(001)-oriented calcium diiodide surface in Pnnm, no. 58, 6.8 Å slab by DFT-PBEsol → computed energy band gap 3.4 eV; vs measured: bulk CaI2 (P-3m1): band gap = 6.0 eV